Simulation summary

| compound | symmetry | system | measured | functional | formation enthalpy [eV atom⁻¹] |
|---|---|---|---|---|---|
| Sc₆SnB₁₀ | P-6m2, no. 187 | spin-unpolarized | - | GGA-PBE | -0.8 |
| Ba₂EuMg₃Cu₃ | Amm2, no. 38 | - | - | GGA-PBE | -0.1 |
| NaMn₂AsO₆ | R3, no. 146 | - | - | r²SCAN | -1.8 |
| InCl | P6₃/mmc, no. 194 | - | InCl (P213): formation enthalpy -186.2 kJ/mol, or -0.9649 eV/atom (298.15 K) | GGA-PBE | -0.8 |
| SrPd5As3 | Cmcm | - | - | r²SCAN | -0.6 |
| Cs₃BiCl₆ | P2₁/c, no. 14 | - | - | GGA-PBE | -1.7 |
| Tm₃Lu₄Ir₂S₂ | Imm2, no. 44 | - | - | GGA-PBE | -1.1 |
| K₂Ni₂CrF₉ | P4mm, no. 99 | - | - | GGA-PBE | -2.3 |
| WTe₂ | Pa-3, no. 205 | - | WTe2 (Pmn21): formation enthalpy -38 kJ/mol (single crystal, 298.15 K, fluorine combustion calorimetry) | r2SCAN+rVV10 | 0.3 |
| K2PtCl6-type Rb₂TiCl₆ | - | - | formation enthalpy -1767 kJ/mol, or -2.035 eV/atom | r2SCAN+rVV10 | -2.2 |
| TbIrSi₃ | I4mm, no. 107 | - | - | GGA-PBE | -0.8 |
| Li₂(BF₄)F | I4₁/amd, no. 141 | - | - | r²SCAN | -3.1 |